Simulation summary

crystal, symmetry, case, functional, E_form [eV atom⁻¹]
Mo4AlRuN2, P-6m2, 2 + 2 superlattice, r²SCAN, -0.27